Calculated properties

* In3CrS6 in R3: r2SCAN hole effective mass in the ab plane 3.5 m_0, m*_h,∥c 3.7 m_0
* C23H27BrO4 in P1: r2SCAN+rVV10 m_h* (∥ a) 4.4 m_0, hole effective mass at 20° from the b axis 23 m_0
* UBaS3 in Imma: r2SCAN+rVV10 m*_h,∥c 2.9 m_0, m_h* (∥ a) 3.4 m_0, b-axis hole mass m_h,b 4.0 m_0
* C5H14AsNO4 in P21: r2SCAN+rVV10 effective mass of holes at 6° to the a-axis 10 m_0, b-axis hole mass m_h,b 29 m_0
* Gd3CuSiS7 in P63: r2SCAN hole effective mass in the ab plane 1.3 m_0, m*_h,∥c 5.0 m_0
* calcium metagermanate in I41/a: r2SCAN hole effective mass in the ab plane 6.2 m_0, m*_h,∥c 16 m_0
* AgMgHg2F8 in P-1: r2SCAN hole effective mass at 11° from [01−1] 9.2 m_0, hole effective mass at 13° from the normal to the bc plane 19 m_0
* FeBaF5 in C2/c: r2SCAN+U hole effective mass at 3° from [10−1] 11 m_0, b-axis hole mass m_h,b 14 m_0
* Sr2H3F in Pmc21: r2SCAN m_h* (∥ a) 2.6 m_0, b-axis hole mass m_h,b 5.6 m_0, m*_h,∥c 10 m_0
* RbCsGeCl4 in I4mm: r2SCAN+rVV10 hole effective mass in the ab plane 0.15 m_0
* BiCd2O6P in Cmc21: r2SCAN m*_h,∥c 0.74 m_0, b-axis hole mass m_h,b 27 m_0
* OsNd2NaO6 in P21/c: r2SCAN b-axis hole mass m_h,b 2.4 m_0, effective mass of holes at 4° to the a-axis 9.3 m_0, hole effective mass at 4° from the c* axis 24 m_0